First-principles data

Q: What does PET-MAD-S 1.6 (machine-learned potential) give for trigonal CSi2 [P-3m1]?
A: The average volume per atom is 13.1 Å3/atom.

Task: estimate the SevenNet-l3i5 (machine-learned potential) result for tetragonal La6ZnSnC2 [P4/mmm].
Answer: average volume per atom 28.5 Å3/atom

Task: estimate the DFT-PBEsol result for ZrAl2Sn [Pmm2].
Answer: average volume per atom 19.7 Å3/atom

Task: estimate the MACE-MPA-0 (machine-learned potential) result for orthorhombic ordered InTe0.5S0.5 [Ima2] (+2% uniaxial strain along [100]) (remark: doubtful: it relaxed to a cell whose proportions differ from the given one's by over 8%).
Answer: average volume per atom 32.5 Å3/atom